At the LAK on r2SCAN geometries level, R3m InGaZnO4 with 25% of the In atoms replaced by Ce (3.1×10²¹ cm⁻³) (periodically doped crystal, Ga and Zn segregated by layer, neutral dopants, cell held at the pristine r2SCAN size and shape, no spin-orbit interaction) (remark: not checked against measurements; dopant states pin the Fermi level, so the carrier count is an estimate) shows an EF − EC (rigid-band approximation, undoped host at the same electron concentration) of 0.650 eV and a rigid-band density of states at the Fermi level of the undoped host at the same electron concentration of 1e+21 per eV per cm³. According to r2SCAN, 3C-SiC (F-43m) with Te on 3.12% of the Si sites (1.5×10²¹ cm⁻³) (periodic array of neutral dopants, at the undoped r2SCAN lattice, site symmetry -43m, no spin-orbit coupling) (remark: not checked against measurements; another form is close in energy, and other methods may prefer it) has an EF − EC (rigid-band approximation, undoped host at the same electron concentration) of 0.960 eV and a rigid-band density of states at the Fermi level of the undoped host at the same electron concentration of 5.6e+21 per eV per cm³. At the LAK on r2SCAN geometries level, Si-site-doped SiGe (F-43m) with 2.2×10²⁰ Sb atoms per cm³ (0.926% of that sublattice) (ordered alloy supercell, periodic charge-neutral doping, pristine r2SCAN lattice constants, SOC not included) (remark: not checked against measurements) shows a height of the Fermi level above the conduction band bottom of 0.102 eV. At the LAK on r2SCAN geometries level, 3C-SiC (space group F-43m) doped with 3.0×10²¹ cm⁻³ As occupying 6.25% of the Si sites (non-SOC calculation, ordered array of neutral impurities, host at its undoped r2SCAN lattice constants) (remark: not checked against measurements) shows a Fermi level relative to the conduction band minimum of the undoped host at the same electron concentration with a jellium background of 0.952 eV. At the HSE06 on r2SCAN geometries level, Hf-doped In2O3 (Ia-3, 9.5×10²⁰ cm⁻³, 3.12% of In sites substituted) (periodic supercell, dopant charge state q = 0, site next to 6 O, undoped r2SCAN cell parameters, site point group 2, SOC not included) (remark: not checked against measurements; another form is close in energy, and other methods may prefer it) shows a Fermi level relative to the conduction band minimum of the undoped host at the same electron concentration with a jellium background of 1.230 eV. At the LAK on r2SCAN geometries level, 3C-SiC (space group F-43m) doped with 1.5×10²¹ cm⁻³ Te occupying 3.12% of the C sites (non-SOC calculation, ordered array of neutral impurities, host at its undoped r2SCAN lattice constants) (remark: not checked against measurements) shows a Fermi level relative to the conduction band minimum of the undoped host at the same electron concentration with a jellium background of 0.952 eV. According to HSE06 on r2SCAN geometries, Si3Ge (P-4m2) with Te on 6.25% of the Ge sites (7.5×10²⁰ cm⁻³) (ordered alloy, periodic array of neutral dopants, at the undoped r2SCAN lattice, no spin-orbit coupling) (remark: not checked against measurements; the sampled k-points may miss some valleys) has a Fermi level relative to the conduction band minimum of the undoped host at the same electron concentration with a jellium background of 0.566 eV. According to r2SCAN, R3m InGaZnO4 with 11.1% of the Ga atoms replaced by Hf (1.4×10²¹ cm⁻³) (periodically doped crystal, Ga and Zn segregated by layer, neutral dopants, cell held at the pristine r2SCAN size and shape, no spin-orbit interaction) (remark: not checked against measurements) has a height of the Fermi level above the conduction band bottom of 1.299 eV. At the TASK on r2SCAN geometries level, 4H-SiC (P63mc) with P on 2.08% of the Si sites (1.0×10²¹ cm⁻³) (periodic array of neutral dopants, site beside 4 C (quasi-cubic), at the undoped r2SCAN lattice, site symmetry 3m, no spin-orbit coupling) (remark: not checked against measurements; another form is close in energy, and other methods may prefer it) shows an EF − EC (rigid-band approximation, undoped host at the same electron concentration) of 0.380 eV and a rigid-band density of states at the Fermi level of the undoped host at the same electron concentration of 6.1e+21 per eV per cm³. According to LAK on r2SCAN geometries, InGaZnO4 (R3m) with Ta on 25% of the Zn sites (3.1×10²¹ cm⁻³) (crystal with Ga and Zn in separate layers, periodic array of neutral dopants, at the undoped r2SCAN lattice, site symmetry m, no spin-orbit coupling) (remark: not checked against measurements; another form is close in energy, and other methods may prefer it) has an EF − EC (rigid-band approximation, undoped host at the same electron concentration) of 2.663 eV and a rigid-band density of states at the Fermi level of the undoped host at the same electron concentration of 5.5e+21 per eV per cm³. At the r2SCAN level, In-site-doped InAs (F-43m) with 6.6×10²⁰ Ge atoms per cm³ (3.7% of that sublattice) (periodic doping, neutral charge state, lattice vectors held at pristine r2SCAN+rVV10 values, SOC off) (remark: not checked against measurements; the sampled k-points may miss some valleys) shows a Fermi level relative to the conduction band minimum of the undoped host at the same electron concentration with a jellium background of 1.343 eV. At the HSE06 on r2SCAN geometries level, 3C-SiC (space group F-43m) doped with 1.5×10²¹ cm⁻³ N occupying 3.12% of the C sites (non-SOC calculation, ordered array of neutral impurities, host at its undoped r2SCAN lattice constants) (remark: not checked against measurements) shows a height of the Fermi level above the conduction band bottom of 0.642 eV.